| Formula | Case | Functional | Remark | Result |
|---|---|---|---|---|
| SiMe3(NMe2) adsorbed on hydroxylated hexagonal La2O3(0001), with 10.0 OH per nm² | coverage 0.83 per nm², intact | RPBE-D3//r2SCAN+rVV10 | not checked against measurements; one of several forms of this termination; the surface is metastable, as it has a lower form | adsorption energy (negative if bound) -0.87 eV |
| NHNH* on Ir(111) | - | rev-vdW-DF2 | this method missed its lab check | adsorption energy (negative if bound) -2.15 eV; formation energy (against NH3(g) and H2(g)) 1.09 eV |
| adsorbed AsH3 on a bare monoclinic HfO2 (-111) surface | coverage 0.76 per nm², intact | RPBE-D3//r2SCAN+rVV10 | not checked against measurements | adsorption energy (negative if bound) -0.55 eV |
| SiH4 adsorbed on bare Cu(100) | coverage 0.99 per nm², intact | rev-vdW-DF2 | the same calculation in r2SCAN+rVV10 missed its lab check; at best metastable, as a reacted form is lower in r2SCAN+rVV10 | adsorption energy (negative if bound) -0.42 eV |
| MeOH adsorbed on β-Si3N4(0001) with 6.0 NH2 and 6.0 NH per nm² | coverage 0.67 per nm², intact | HSE06-D3//r2SCAN+rVV10 | not checked against measurements | adsorption energy (negative if bound) -0.51 eV |
| NbCl5 adsorbed on a free monolayer of MoS2 | coverage 0.72 per nm², intact | RPBE-D3//r2SCAN+rVV10 | not checked against measurements | adsorption energy (negative if bound) -0.53 eV |
| AlH3(N(CH3)3) adsorbed on Al/Sc-terminated Al3Sc(111) | - | r2SCAN+rVV10//rev-vdW-DF2 | the same calculation in rev-vdW-DF2 missed its lab check; some starts fell apart, so it may be short-lived | adsorption energy (negative if bound) -1.63 eV; formation energy (against Al(s), CH4(g), NH3(g) and H2(g)) 1.30 eV |
| Me2AlCl adsorbed on the Si(100)-(2×1) surface with each dimer atom capped by one H | coverage 0.85 per nm², intact | RPA+rSE@PBEsol//r2SCAN+rVV10 | not checked against measurements; counts from the monomer, though the vapour can be largely dimers | adsorption energy (negative if bound) -0.61 eV |
| Mo(CO)6 adsorbate on a tetragonal MoSi2(112) slab with Si termination and a pre-existing Mo adlayer of 19.4 atoms nm⁻² | 1.65 nm² cell | r2SCAN+rVV10//rev-vdW-DF2 | the same calculation in rev-vdW-DF2 missed its lab check on clean surfaces; an adsorbed state may be short-lived | adsorption energy (negative if bound) -5.85 eV |
| Ti(N(CH3)2)4 adsorbed on Si-terminated C49-TiSi2(021) (axes a < c < b) | - | RPBE//rev-vdW-DF2 | the same calculation in rev-vdW-DF2 missed its lab check | adsorption energy (negative if bound) 0.77 eV; formation energy (against Ti(s), CH4(g), NH3(g) and H2(g)) 8.49 eV |
| HfCp2Cl2 adsorbed on 4H-SiC(0001), with one OH on each top Si atom | coverage 1.02 per nm², intact | ωB97M-V//r2SCAN+rVV10 | not checked against measurements; an idealized termination | adsorption energy (negative if bound) -0.81 eV |
| Sn(iPr)(NMe2)3 adsorbed on α-cristobalite SiO2(101) with 4.9 single silanols per nm² | coverage 0.61 per nm², intact | r2SCAN+rVV10 | this method missed its lab check; at best metastable, as a reacted form is lower in r2SCAN+rVV10 | adsorption energy (negative if bound) -1.13 eV |
| SF6 on clean NiSi(010) (Pnma setting, b the shortest axis) | coverage 0.89 per nm², intact | r2SCAN+rVV10 | not checked against measurements; the thin slab distorts; the surface is metastable, as it has a lower form; at best metastable, as a reacted form is lower in r2SCAN+rVV10 | adsorption energy (negative if bound) -0.26 eV |
| Sn(OtBu)4 adsorbed on hydroxylated α-Al2O3(0001), with 15.3 bridging OH per nm² | coverage 0.73 per nm², intact | ωB97M-V//r2SCAN+rVV10 | not checked against measurements | adsorption energy (negative if bound) -1.07 eV |
| HF adsorbed on fluorinated bixbyite In2O3(111) with 10.1 F per nm² | coverage 0.56 per nm², intact | r2SCAN+rVV10 | not checked against measurements; one of several forms of this termination | adsorption energy (negative if bound) -1.19 eV |
| Ru(EtCp)2 adsorbed on Al-terminated RuAl(100) precovered with 14.9 Al per nm² | 1.61 nm² cell | optB88-vdW//rev-vdW-DF2 | the same calculation in rev-vdW-DF2 missed its lab check on clean surfaces; the layer is metastable | adsorption energy (negative if bound) -1.12 eV; change in adsorption energy from the clean surface (positive if weaker) -0.24 eV |
| AlEt3 adsorbed on Si0.5Ge0.5(100)-(2×1), with one H on each dimer atom | coverage 0.82 per nm², intact | r2SCAN+rVV10 in VASP | not checked against measurements; one random arrangement of the alloy; counts from the monomer, though the vapour can be largely dimers; at best metastable, as a reacted form is lower in r2SCAN+rVV10 | adsorption energy (negative if bound) -0.75 eV |
| acetone adsorbed on TiN(111), with a full layer of NH in the places of the next N | coverage 1.08 per nm², intact | vdW-DF2 | not checked against measurements; an idealized termination | adsorption energy (negative if bound) -0.38 eV |
| XeF2 adsorption on fluorinated β-Ga2O3(010) (2.9 F_t and 8.7 F_br per nm²) | coverage 0.73 per nm², intact | ωB97M-V//r2SCAN+rVV10 | not checked against measurements; the surface is metastable, as it has a lower form | adsorption energy (negative if bound) -1.29 eV |
| NH2 on the clean bixbyite Y2O3(111) surface | coverage 0.52 per nm², intact | r2SCAN+rVV10 | not checked against measurements | adsorption energy (negative if bound) -1.08 eV |
| Co/Si-terminated CoSi(100) with adsorbed SiCl3N(CH3)2 | - | RPBE//rev-vdW-DF2 | the same calculation in rev-vdW-DF2 missed its lab check; an adsorbed state has a lower form, perhaps behind a barrier | adsorption energy (negative if bound) 0.33 eV; formation energy (against CH4(g), NH3(g), SiH4(g), HCl(g) and H2(g)) 0.14 eV |
| Al/Ni-terminated NiAl(110) with adsorbed CH3 | - | rev-vdW-DF2 | this method missed its lab check | adsorption energy (negative if bound) -1.69 eV; formation energy (against CH4(g) and H2(g)) 0.77 eV |
| O adatom on a bare TaC(100) slab | coverage 0.78 per nm² | vdW-DF2 | the same calculation in r2SCAN+rVV10 missed its lab check; a bond of the surface opens | adsorption energy (negative if bound) -6.40 eV; adsorption energy (against half a free O2 molecule) -3.71 eV |
| Hf(NEtMe)4 adsorbed on bare AlN(10-10) | coverage 0.59 per nm², intact | r2SCAN+rVV10 | not checked against measurements; partly dissociated, with a bond stretched by over 18%; at best metastable, as a reacted form is lower in r2SCAN+rVV10 | adsorption energy (negative if bound) -5.41 eV |
| WCl5-adsorbed hydroxylated anatase TiO2 (001) surface, 4.7 terminal OH groups/nm² | coverage 0.78 per nm², intact | r2SCAN+rVV10 | not checked against measurements; the real surface's reconstruction is left out; a bond of the surface opens | adsorption energy (negative if bound) -2.02 eV |
| NH3 adsorbed on Rh(211) | - | r2SCAN+rVV10//rev-vdW-DF2 | the same calculation in rev-vdW-DF2 missed its lab check; the slab's lower magnetic state isn't used | adsorption energy (negative if bound) -1.32 eV |
| MoO2Br2 adsorbed on Br-precovered Mo(110) with 5.3 Br atoms per nm² | 1.12 nm² cell | optB88-vdW//rev-vdW-DF2 | the same calculation in rev-vdW-DF2 missed its lab check on clean surfaces; the layer rearranges into a higher form than its reference, and a lower one may exist | adsorption energy (negative if bound) -3.52 eV |
| WCl6 on a distorted clean cubic TaN(100) surface | coverage 0.65 per nm², intact | rev-vdW-DF2 | the same calculation in r2SCAN+rVV10 missed its lab check; the thin slab distorts; the surface is metastable, as it has a lower form; at best metastable, as a reacted form is lower in r2SCAN+rVV10 | adsorption energy (negative if bound) -4.91 eV |
| HF on unpassivated GaP(110) | coverage 0.80 per nm², intact | r2SCAN+rVV10 | this method missed its lab check | adsorption energy (negative if bound) -0.67 eV |
| atomic Cl adsorbed on hydroxylated monoclinic ZrO2(-111), with 2.3 terminal OH, 2.3 bridging OH and 2.3 H2O per nm² | coverage 0.75 per nm² | ωB97M-V//r2SCAN+rVV10 | not checked against measurements | adsorption energy (negative if bound) -1.00 eV; adsorption energy (against half a free Cl2 molecule) 0.25 eV |
| imidazole adsorbed on bare W(110) | coverage 0.88 per nm², intact | r2SCAN+rVV10 | this method missed its lab check | adsorption energy (negative if bound) -2.84 eV |
| adsorbed H2O on a bare α-MoO3 (010) surface | coverage 0.77 per nm², intact | RPBE-D3//r2SCAN+rVV10 | - | adsorption energy (negative if bound) -0.21 eV |